the reaction Ti(N(CH3)2)2Cl2* → Ti(N(CH3)2)Cl2* + N(CH3)2* on Si-terminated C49-TiSi2(021) (axes a < c < b) / r2SCAN+rVV10//rev-vdW-DF2 (remark: the same calculation in rev-vdW-DF2 missed its lab check) / activation energy from the adsorbed reactant 0.46 eV / transition-state energy referenced to the vapor-phase reactant -1.42 eV
decomposition of adsorbed SiH3I to adsorbed SiH2I and adsorbed H on silicon-terminated HfSi(210) (indexed with b < c < a) / rev-vdW-DF2 (remark: this method missed its lab check; the barrier may be far too high, as the path may not begin at the reactant's lowest pose; it probably has a faster way to split) / activation energy from the adsorbed reactant 0.48 eV / transition-state energy referenced to the vapor-phase reactant -1.49 eV
reaction Ni(acac)* → Ni* + acac* on Al-terminated NiAl(100), acac: acetylacetonate / RPBE//rev-vdW-DF2 (remark: the saddle is mainly another motion than the bond's breaking) / activation energy from the adsorbed reactant 0.22 eV
the reaction CH2C(CH)CH2* → CH2C(CH)CH* + H* on Al/Ru-terminated RuAl(110) / optB88-vdW//rev-vdW-DF2 (remark: the same calculation in rev-vdW-DF2 missed its lab check) / activation energy from the adsorbed reactant 0.67 eV